Simulation summary

Sb substituting for Sn in MgRuIrSn [F-43m] (25% Sb) was studied in PBEsol+DMFT, where its largest lasting moment of a d shell in the paramagnet equals 0.000 μB and its largest instantaneous moment of a d shell equals 1.356 μB.
A Sb-on-Sn substitution in full-Heusler TiNi2Sn (1/8 substitution) was studied in r2SCAN meta-GGA, where its lattice constant a equals 6.067 Å, its mean distance from the doped site to its 8 nearest neighbours equals 2.603 Å and its change in volume per atom equals 0.004 %.
Within SCAN0, MgCd6ZnSe8 (magnesium cadmium zinc selenide) [I-4m2] is found to have a computed widest gap near the Fermi level of 2.586 eV and a computed gap between filled and empty levels of 2.586 eV.
Within GGA-PBEsol, Ag2Cr2TiSe6 (silver chromium titanium selenide) [P-31m] (remark: doubtful: differences from other cells or methods may come from unequal k-meshes, smearings or other settings) is found to have a spin polarisation near the Fermi level of 17.12 %.
Within GGA-PBEsol, a Fe-on-Co substitution (8-fold site) in MnCo3Ga4 intermetallic [P4/mmm] (1/12 substitution) is found to have a substitution energy of 0.31 eV.
Within HSE06 hybrid DFT, the (110) surface plane of CaPSe3 [P2_1/c] (film thickness 9.0 Å) is found to have an ionization potential of 5.71 eV.
The (010) surface plane of Y3Au4Ga2 intermetallic [C2/m] (film thickness 6.8 Å) was studied in r2SCAN meta-GGA, where its surface energy equals 1.41 J/m².
The (100) surface plane of Hf2IrSi2 (hafnium iridium silicide) [Immm] (film thickness 7.5 Å) was studied in r²SCAN+SOC, where its work function equals 4.40 eV.
Within r²SCAN+D3(BJ), In2Sb2TeS5 [Cm] (remark: doubtful) is found to have a hole mass (harmonic mean over directions) of 0.660 m_e.
A neutral Ti-on-W antisite in TiNbWAl [F-43m] (32-atom cell) was studied in r2SCAN meta-GGA, where its mean outward shift of the defect site's first shell of neighbours equals 0.025 Å and its largest shift of a host atom equals 0.030 Å.
AgIn2SbTe2 [I-4m2] was studied in r2SCAN meta-GGA, where its lattice constant a equals 4.591 Å, its lattice constant c equals 19.64 Å, its density equals 5.731 g/cm³, its mean distance to the nearest neighbour equals 2.807 Å and its mean distance from Sb to its 4 nearest neighbours equals 2.823 Å.
The (110) surface plane of Ni (film thickness 12.2 Å) was studied in r2SCAN meta-GGA (remark: doubtful: it includes the strain energy of another functional's geometry), where its surface energy equals 2.53 J/m². When Ni (Fm-3m) is measured, the mean surface energy is 1.86 J/m² (in ultra high vacuum or helium).
A neutral Sn-on-Hf antisite defect in HfSnS2Te2 [P-3m1] (supercell of 24 atoms) was studied in rVV10, where its density of states within about 0.4 eV of the Fermi level equals 0.315 states/eV per atom.
Within MACE-MPA-0 (machine-learned potential), Bi4Se3O4 [Amm2] is found to have an energy of formation of -0.99 eV per atom.
Within r2SCAN meta-GGA, a Sr-on-La substitution in LaNi2Al3 intermetallic [P6/mmm] (1/9 substitution) is found to have a density of states within about 0.4 eV of the Fermi level of 0.627 states/eV per atom.
The (10-11) surface of BaBi2O6 [P-31m] (7.4 Å film) was studied in r2SCAN meta-GGA, where its ionization potential equals 6.72 eV.